CoNb2 (I4/mcm, No. 140)
functional: PET-OMAD-S (machine-learned potential)
remark: without LO-TO splitting
top optical phonon: 271 cm-1